Simulation summary

BaHf2O6Pb in #123, under biaxial strain of -0.8% in the (001) plane | DFT-PBEsol | hole eff. mass (directional harmonic avg.): 0.537 m0 | energy relative to the unstrained structure: 2.469 meV atom⁻¹ | mean in-plane stress σ_∥ (positive = tensile): -3.344 GPa
ordered GaP0.5As0.5 in #31 | DFT (r2SCAN) | hole eff. mass (directional harmonic avg.): 0.199 m0
titanium orthosilicate in #65, under biaxial strain of +1% in the (001) plane, other dimensions fixed | DFT (r2SCAN) | hole eff. mass (directional harmonic avg.): 1.891 m0 | energy relative to the unstrained structure: 3.137 meV atom⁻¹ | mean in-plane stress σ_∥ (positive = tensile): 5.365 GPa
O6PbSiTi2 in #99 | DFT (r2SCAN) (remark: doubtful: the gap is so narrow that the bands may be inverted) | hole eff. mass (directional harmonic avg.): 0.712 m0
HgMg3S3Te in #8 | DFT-PBEsol (remark: doubtful) | hole eff. mass (directional harmonic avg.): 0.463 m0
magnesium sulphate in #63, under biaxial strain of -1% in the (001) plane | LAK (remark: doubtful) | hole eff. mass (directional harmonic avg.): 2.046 m0
ScGe2SbTe5 in P3m1, +1.5% biaxial strain in the (0001) plane | DFT-PBE | hole eff. mass (directional harmonic avg.): 0.129 m0
ZnSnO3 in R32 | DFT-PBE | hole eff. mass (directional harmonic avg.): 1.753 m0 | G_Hill: 50.45 GPa | Hill Young's modulus E_H: 136.2 GPa | C11: 246.8 GPa | C13: 93.99 GPa
θ-Al2O3 in C2/m | DFT-PBEsol | hole eff. mass (directional harmonic avg.): 3.836 m0
InO6Sc3 in #8 | DFT-PBEsol | hole eff. mass (directional harmonic avg.): 3.284 m0
B3 aluminium phosphide | MS2 | hole eff. mass (directional harmonic avg.): 0.385 m0
KLaO6Sn2 in #121, under biaxial strain of -2.25% in the (001) plane, other dimensions fixed | PBEsol+D3 | hole eff. mass (directional harmonic avg.): 1.320 m0 | energy relative to the unstrained structure: 14.92 meV atom⁻¹ | mean in-plane stress σ_∥ (positive = tensile): -8.394 GPa